Computed values

According to PBE, Mo3Fe3Ge2 (Pmmm) (-3% uniaxial strain along [100]) has a density of states within about 0.2 eV of the Fermi level of 0.845 states/eV per atom, a spin polarisation near the Fermi level of -30.31 %, a largest spin moment on one atom of 2.313 μB, an energy relative to the unstrained cell of 3.012 meV/atom and a uniaxial stress, positive in tension of -2.487 GPa.